DFT results

## Si (silicon) (space group Fd-3m), Si-site B at a perfect (undissociated) screw dislocation, Burgers vector 1/2⟨110⟩, line along ⟨110⟩, core structure: glide set, reconstructed with a double period, one defect per 15.4 Å of line
r2SCAN results
shortest interatomic distance from B in the bulk crystal (charge state -1): 2.08 Å
Lowdin charge of B, bulk defect in charge state -1: -0.76 e